Computed values

| compound | space group | case | method | remark | result |
|---|---|---|---|---|---|
| ZrTi3Se6Te2 | P3m1 | - | LDA | doubtful: it includes the strain energy of another functional's geometry | formation energy per atom -1.11 eV per atom |
| RuCuAl2 | P4/mmm | - | WC | - | atomic volume 13.2 Å3/atom |
| Ir5Al7 | P3m1 | - | PBEsol | - | atomic volume 14.5 Å3/atom |
| plutonium triiodide | P6_3/m | - | SCAN+rVV10 | - | maximum local spin moment 5.279 μB |
| Sb2AsS2 | C2/m | biaxial ε∥ = +1.5%, (001) plane | HSEsol | - | calculated energy band gap 0.52 eV |
| AuCd5 | P2_1/m | - | PET-OMAD-S (machine-learned potential) | doubtful: it relaxed to a cell whose proportions differ from the given one's by over 8% | Hill shear modulus 8.03 GPa; Hill-averaged Young's modulus 23.20 GPa; polycrystalline Poisson's ratio ν (Hill average) 0.445; longitudinal sound velocity vl (polycrystalline) 2.758 km/s; S-wave velocity of the polycrystalline material 0.866 km/s; θD from elastic constants 108.8 K |
| tungsten oxytetrabromide | I4 | - | rev-vdW-DF2 | - | calculated lowest direct band-gap energy E_dir 0.985 eV |
| Ca2LiPt4Ge3 | P-4m2 | - | MS-B86bl | - | formation energy per atom -0.83 eV per atom |
| Hf4PtGa | I422 | - | PET-OMAD-S (machine-learned potential) | - | K0 130 GPa |
| SrMnSeO6 | P312 | - | PBEsol+DMFT | - | largest paramagnetic-state d-shell local moment at long times 2.939 μB; instantaneous d-shell moment (maximum over sites) 3.148 μB |
| Rh7Zn | Fm-3m | - | PET-OMat-S (machine-learned potential) | - | lowest zone-center optical phonon frequency (negative if imaginary) 111.6 cm-1 |
| Ca2LuNi7P3 | I-4m2 | - | MACE-MPA-0 (machine-learned potential) | - | C44 49.94 GPa; polycrystalline Poisson's ratio ν (Hill average) 0.321; longitudinal sound velocity vl (polycrystalline) 5.225 km/s; S-wave velocity of the polycrystalline material 2.685 km/s; θD from elastic constants 364.0 K |
| Cs2TaOBr5 | I4mm | on the lattice of Cs2TaOCl5 | LDA | - | mh* (harmonic average over directions) 0.684 m_0 |
| NiAu7 | I4/mmm | - | HSE12s | - | electronic DOS in a window of about ±0.4 eV centered on the Fermi energy 0.274 states/eV per atom |
| Ag2HgGeSe4 | Pmn2_1 | (001) in-plane biaxial strain of +2%, no out-of-plane cell relaxation | PBEsol | - | total energy per atom referenced to zero strain 6.817 meV/atom; mean in-plane stress σ∥ (positive = tensile) 2.106 GPa |
| TiVPb2S8 | P-3m1 | - | r²SCAN | - | magnetization M 0.08 μB per atom |